Simulation summary

## clean (0001) surface of ruthenium, reaction [C4H11O3Si]* + HfCl4 → Cl* + [C4H11O3Si]HfCl3* at a full inhibitor layer of butyltrihydroxysilane (bound by Si(nBu)(OH)3 → SiC4H11O3* + ½ H2; 5.1 per nm²), less one molecule per cell,, in-plane cell area 1.57 nm²
r²SCAN+rVV10 results
remark: the reference layer relaxed to a lower form
Bader charge of the reacting Ru atom at the transition state: 0.02 e
Bader charge of the reacting O atom at the transition state: -1.57 e
Bader charge of the reacting Hf atom at the transition state: 2.50 e
Bader charge of the reacting Cl atom at the transition state: -0.64 e